diffusion of the interstitial O along the coincidence interface of tetragonal MoSi2(110) with N-terminated wurtzite AlN(000-1) (matched at 4:9 surface cells, rotated by 0.1°, AlN strained by -2.8% and -3.1%) was studied in DFT (PBEsol) (remark: the same calculation in r2SCAN missed its lab check; an idealized interface), where its E_segr vs the same defect in bulk MoSi2 (<0 = bound) equals -4.11 eV. An ordered monolayer of the thiol C18H38S (R-SH → RS* + H*, R = octadecyl, H* on a surface anion) on unfunctionalized RuO2(110) (surface density 2.55 molecules per nm², 1 in each cell) was studied in optB88-vdW on rev-vdW-DF2 geometries (remark: not checked against measurements; r2SCAN+rVV10's magnetism here may be an artefact; without spin, though the layer may be magnetic), where its ΔE_rxn per molecule (vs uncoated surface + gas, negative if favourable) equals -4.39 eV. Within hybrid DFT (HSE06), Ba on Hf's site next to a vacancy of O in monoclinic HfO2 (P21/c) (in its lowest form at each charge) (remark: not checked against measurements) is found to have a (-/2-) thermodynamic transition level above the valence band edge of 5.16 eV, a dε(-1/-2)/dP, referenced to the VBM of 17 meV/GPa and a ∂(E_CBM − ε(-1/-2))/∂P of -16 meV/GPa. H diffusion along the Σ3 (111)[1-10] symmetric tilt grain boundary in fcc Ir was studied in DFT (r2SCAN) (remark: this method missed its lab check), where its energy of the segregated solute minus that at its most stable site in bulk Ir equals -0.01 eV. Within PBE0-D3(BJ)//ωB97X-D3(BJ), the reactant complex of the gas-phase reaction MoH2Cp2 + SiF(OSiH3)3 → MoH2CpF + Si(OSiH3)3(cyclo[CHCHCHCHCH]) (singlet; second reactant: a molecular model of a fluoride; surface modeled: silica) (remark: not checked against measurements) is found to have a relative enthalpy at 298 K (vs. separated reactants) of -33.7 kJ/mol. the F2 + bare rutile TiO2(110) system (molecularly adsorbed at 0.87 per nm²) was studied in r2SCAN+rVV10 (remark: at best metastable, as a reacted form is lower in r2SCAN+rVV10), where its adsorbate charge state from Bader charge analysis (net charge, electron gain negative) equals -0.10 e and its adsorption-induced change in vacuum level, ΔE_vac equals -0.02 eV. cyclo[CCH2CH2CHCCHCH2CH]* + O* → cyclo[CCHCH2CHCCHCH2CH]* + OH* on Pt(111) was studied in harmonic transition-state theory on rev-vdW-DF2 (remark: this method missed its lab check on barriers), where its log10 of the forward rate constant in s⁻¹ at 200 °C, per site at unit coverages equals -0.1, its log10 of the forward rate constant in s⁻¹ at 300 °C, per site at unit coverages equals 2.3, its log10 of the forward rate constant in s⁻¹ at 400 °C, per site at unit coverages equals 3.9 and its 300 °C reverse rate constant per site at unit coverages, log10(k/s⁻¹) equals 1.5. A Zn atom (bonded to 5 O; 2.66 Å from the defect) at interstitial H (charge -1; as a hydroxyl; nearest metals Ga at 2.4 Å, Zn at 2.7 Å, Ga at 2.7 Å, Ga at 3.0 Å and Zn at 3.1 Å) in non-crystalline Ga-Zn oxide of metal composition Ga:Zn = 2:1 was studied in LAK on r2SCAN geometries (remark: such values missed their lab check; a learned potential made the glass; metals trap two of the electrons), where its ⁶⁷Zn quadrupolar coupling constant C_Q equals -23.7 MHz. the aqueous conversion of [GeF2(H2O)] (trigonal pyramidal, singlet) to [GeF2(H2O)2] (seesaw, singlet) (reaction balanced with liquid water) was studied in ωB97M-V/SMD//B3LYP-D4 with no outer waters (remark: not checked against measurements), where its standard Gibbs energy change (ΔG°, 25 °C) equals 14.3 kJ/mol. Within ωB97X-D3(BJ), the Ru(CH2CHCH2)2···N2H4 precursor complex on the gas-phase oxidative-addition pathway to Ru(CH2CHCH2)2(NH2)2 (total electron spin 0) is found to have a length of the N-N bond cleaved in the reaction of 1.43 Å, a Mayer bond index of the scissile N–N bond of 1.07, a ruthenium–nitrogen distance of the shorter bond formed during the reaction of 2.18 Å, a Mayer bond order (MBO) of the shorter Ru–N bond made in the reaction of 0.36, an internuclear distance R(Ru–N) for the longer bond formed on going from reactants to products of 3.09 Å and a Ru–N bond order (Mayer) for the longer of the bonds formed in the reaction of 0.00. A recoiling Sb atom in Sb2Te3 (tetradymite structure, bonded to 6 Te, 140-atom cell at 0 K, at r2SCAN+rVV10's lattice, kicked along [-1 0.13 0.87 0.07], 18° from pointing at a bonded neighbour, on a line that passes 0.9 Å from the Te atom 2.8 Å ahead, one trajectory after a recoil of 32.6 eV) was studied in r2SCAN molecular dynamics, where its potential energy relative to the perfect crystal at 76.83 fs equals 9.22 eV, its potential energy relative to the perfect crystal at 114.05 fs equals 13.03 eV, its potential energy relative to the perfect crystal at 171.54 fs equals 18.59 eV, its potential energy relative to the perfect crystal at 257.06 fs equals 18.37 eV, its potential energy relative to the perfect crystal at 384.06 fs equals 16.84 eV and its potential energy relative to the perfect crystal at 579.06 fs equals 14.46 eV. Within hybrid DFT (HSE06), La_Hf–Mg_Hf in ordered Hf0.5Zr0.5O2 (#7) (polar orthorhombic phase, Hf and Zr in alternate (001) planes, charge 0, spin 1/2, about C1 symmetry, nucleus: Zr with 7 O at 2.05 to 2.27 Å, 2.09 Å from the atom with the most spin) (remark: a lower, rearranged state exists; the isotropic part lacks core polarization) is found to have a b(⁹¹Zr) (axial hf coupling, A∥ = a + 2b) of 0.48 MHz. The recoil ejection of SiF from the surface of Si(100)(2×1) with OH–Si–Si–H dimers all oriented the same way in the row, after F replaces 0.8 OH/nm² (1.18 nm² cell, 0 K, initial velocity along the outward normal given to the whole SiF unit, which is anchored by 3 Si-Si bonds and whose Si sits 2.11 Å below the top atom) was studied in DFT (r2SCAN) (remark: this method missed its lab check on differences between elements' cohesive energies), where its E_removal (neutral SiF to infinite separation, unrelaxed) equals 6.39 eV. polar orthorhombic (Pca21) Hf0.5Zr0.5O2 with Eu on 12.5% of the cation sites and compensating vacancies on 3.12% of the O sites (stress-free, one quasi-random Hf14Zr14Eu4O62 cell) was studied in DFT (r2SCAN), where its tr(ε^S)/3 (static, relative) equals 24.9, its ε11^S (static, a = long axis) equals 21.2, its b-axis static k value at fixed strain equals 25.3 and its ε33^S (static, polar axis c) equals 28.3. Within r2SCAN+rVV10//rev-vdW-DF2, the reaction Ru(acac)2(CO)2* → Ru(CH3C(O)CHC(CH2)O)(acac)(CO)2* + H* on Ru(10-15) precovered with 1.2 acac per nm² (1.69 nm² cell, acac: acetylacetonate) (remark: the same calculation in rev-vdW-DF2 missed its lab check on clean surfaces' barriers; any barrier to entering the layer is left out) is found to have a TS energy vs. gas-phase reactant of -3.68 eV. Within r2SCAN+rVV10//rev-vdW-DF2, TiI4 adsorbed on Al-terminated γ-TiAl(110) precovered with 6.6 I per nm² (1.37 nm² cell) (remark: the same calculation in rev-vdW-DF2 missed its lab check on clean surfaces; the surface itself rearranges; the energy of spin polarization is rev-vdW-DF2's; may include a further rebuilding of the surface; the slab's lower magnetic state isn't used; it binds differently on the clean surface) is found to have an adsorption energy relative to that on the clean surface (positive = destabilized) of 0.38 eV. Within DFT (r2SCAN), F_O–Na_Sn in alpha-stannous oxide (net charge 0 e) (remark: such values missed their lab check) is found to have a mean initial-state O 1s binding energy shift of 2 atoms at 2.3 Å from the defect centre, relative to the pristine crystal of -0.41 eV, a ΔEB(O 1s) w.r.t. perfect bulk (initial-state approx., 1 atom, 3.0 Å from defect center) of -0.49 eV, a mean initial-state O 1s binding energy shift of 2 atoms at 3.4 Å from the defect centre, relative to the pristine crystal of 0.02 eV and a ΔEB(O 1s) w.r.t. perfect bulk (initial-state approx., 1 atom, 5.1 Å from defect center) of -0.16 eV. Within binary-encounter-Bethe (BEB) theory on G0W0 levels//ωB97X-D3(BJ), gaseous P(CF3)3 (name: tris(trifluoromethyl)phosphine) (remark: not checked against measurements) is found to have an electron-impact ionization rate constant (Maxwellian EEDF, Te = 2 eV) of 6.4e-17 m³/s, an electron-impact ionization rate constant (Maxwellian EEDF, Te = 3 eV) of 8.5e-16 m³/s, an electron-impact ionization rate constant (Maxwellian EEDF, Te = 5 eV) of 8.9e-15 m³/s and an electron-impact ionization rate constant (Maxwellian EEDF, Te = 10 eV) of 7e-14 m³/s. wurtzite Al0.75Sc0.25N with Mg on 4.17% of the cation sites and Hf on 4.17% of the cation sites (stress-free, one quasi-random Al32Sc12Hf2Mg2N48 cell, lowest unconstrained path found for polarization reversal in 48 formula units) was studied in HSE06 on r2SCAN+rVV10 geometries (remark: not checked against measurements), where its ΔEsw (switching barrier) equals 65.5 meV per formula unit. Ru(C5H5)2 adsorbed on the clean W(110) surface (molecularly adsorbed at 0.88 per nm²) was studied in r2SCAN+rVV10 (remark: partly dissociated, with a bond stretched by over 18%), where its distortion energy of the surface on adsorption equals 0.38 eV, its adsorbate deformation energy equals 8.16 eV and its adsorbate-slab interaction energy, excluding deformation energies equals -12.65 eV. One impact of a neutral 25 eV Ar atom on α-quartz SiO2(0001) with 9.7 geminal silanols per nm² and an OH-for-F exchange density of 9.7 nm⁻² (impinging normally, impact parameters 1.19 Å (F, 1.3 Å above the top) and 1.39 Å (Si, at the top), slab 0 K, depth below the host's uppermost atom, negative if above) was studied in r2SCAN molecular dynamics (remark: one trajectory, not a mean), where its depth z of the projectile 34.1 fs into the simulation equals -1.18 Å, its depth z of the projectile 42.3 fs into the simulation equals -0.63 Å, its depth z of the projectile 97.7 fs into the simulation equals -0.02 Å, its depth z of the projectile 161.6 fs into the simulation equals -1.09 Å, its depth z of the projectile 211.7 fs into the simulation equals -2.67 Å and its depth z of the projectile 241.1 fs into the simulation equals -3.68 Å. Within DFT (PBEsol), Mn_4 cluster on β-Si3N4(10-10) with 4.5 NH2 and 4.5 NH groups per nm² (most stable cluster geometry obtained, surface reaction not included) (remark: the same calculation in r2SCAN+rVV10 missed its lab check; may include a change of the surface itself; its magnetic state differs between methods) is found to have a cluster binding energy per atom vs. separated adatoms on the surface (positive = bound) of 1.18 eV, a single-atom removal energy, referenced to an isolated adatom on the surface of 1.72 eV, an average energy per atom needed to remove all atoms of the cluster from the surface to vacuum as free atoms of 1.86 eV and a reaction energy for dissociation into adsorbed fragments of 2 and 2 atoms of 2.68 eV. Within r2SCAN on HSE06 geometries, Ag_Ga in wurtzite gallium(III) nitride (charge 0, spin 1, about Cs symmetry, nucleus: Ga with 4 N at 1.94 to 1.95 Å, 1.94 Å from the atom with the most spin, mean of 2 alike, the higher in axial coupling's size of 2 such) is found to have a ⁶⁹Ga nuclear quadrupole coupling eQV_zz/h of 7.22 MHz and a Voronoi spin population of the atom of -0.001 electrons. the gas-phase dissociative ionization e⁻ + SnCl3(NHMe) → SnCl2(NHMe)⁺ + Cl + 2 e⁻ was studied in CCSD(T)//ωB97X-D3(BJ) (remark: not checked against measurements), where its thermochemical threshold at 0 K equals 11.40 eV. Within DFT (r2SCAN), O on N's site with added H near the interface of pseudomorphic Al0.25Ga0.75N on GaN(0001) (4.2 Å deep in GaN, interface 1, Ga-face (0001) GaN/Al0.25Ga0.75N) (remark: one site in one model; the passivant doesn't stay bonded at the defect; the same calculation in HSE06 missed its lab check) is found to have a thermodynamic charge-state transition energy (+2/0) from the valence band top of GaN of 1.73 eV. Within DFT (PBEsol), randomly placed S atoms on Al sites in tetragonal copper dialuminide (#140) (concentration 9% on the aluminum sublattice, 6.2 per 100 sites overall) (remark: many defects may have changed form on relaxing) is found to have a r.m.s. atomic displacement √⟨u²⟩ relative to the lattice sites of 0.27 Å and a largest principal strain against the perfect crystal at equal volume, in any cell, uncertain by up to 2 points of 0.9 %. Within RPBE//r2SCAN+rVV10, the ligand transfer F* + Ga(CH3)3 → CH3* + GaF(CH3)2, which hands CH3 to a top Al atom (originally bonded to 6 F) on alpha-AlF3 (01-12), 6-fold coordinated site (lateral cell area of 1.92 nm²) (remark: not checked against measurements) is found to have an E_ads before reaction (negative = bound) of -0.21 eV, a reaction energy from the separated reactants to the separated products of 0.70 eV, a reaction energy before product desorption, relative to the separated reactants of -0.44 eV and an E_des(product) of 1.14 eV. AlCpCl2 adsorbed on Al-terminated Ni2Al3(10-11) was studied in RPBE//rev-vdW-DF2 (remark: the same calculation in rev-vdW-DF2 missed its lab check), where its Ead (negative = bound) equals -1.46 eV and its ΔEf [Al(s), CH4(g), HCl(g), H2(g) reference] equals 2.97 eV. SiCl4 adsorbed on the Cl-precovered (4.8 nm⁻²), Si-terminated (112) surface of tetragonal WSi2 (simulation cell of 1.24 nm² in the surface plane) was studied in rev-vdW-DF2 (remark: this method missed its lab check on clean surfaces), where its Ead (negative = bound) equals -0.26 eV and its adsorption energy relative to that on the clean surface (positive = destabilized) equals 0.15 eV. 2H-MoTe2:Nb (P63/mmc, [Nb] = 5.4×10²⁰ cm⁻³, 4.17% of Mo sites) (layered bulk crystal, periodically repeated neutral dopants, lattice parameters fixed at the undoped r2SCAN+rVV10 values) was studied in r2SCAN+rVV10 (remark: not checked against measurements; rough, as the carriers share unlike valleys), where its mean Δa/a0 (free cell) equals -0.009 %, its eigenstrain along the c axis equals -0.587 %, its basal-plane strain upon cell relaxation equals 0.280 %, its linear lattice strain per unit dopant concentration equals -0.16 Å3 and its theoretical Eg(strained) − Eg(unstrained) for the dopant-induced lattice strain alone equals -0.038 eV. Within r2SCAN on HSE06 geometries, Ga_As–Zn_Ga in zinc blende gallium(III) arsenide (charge 0, spin 1/2, about Cs symmetry, nucleus: As with 4 Ga at 2.45 to 2.46 Å, 4.02 Å from the atom with the most spin, mean of 2 alike) (remark: probably depends on the cell's size; the isotropic part lacks core polarization; in a test radical the isotropic part was over 25% off the all-electron value) is found to have an isotropic hyperfine coupling to arsenic-75 of 36.9 MHz and an axial component T of the As-75 hyperfine tensor (A∥ = a_iso + 2T) of 23.6 MHz. Within LAK on r2SCAN geometries, hexagonal wurtzite CdS (P6₃mc) containing 5.5×10²⁰ Ga per cm³ on Cd sites, 2.78% of them (periodic dopant array, charge state q = 0, cell fixed to the undoped r2SCAN+rVV10 lattice, no SOC) (remark: not checked against measurements) is found to have a number of free electrons donated by each dopant atom of 1.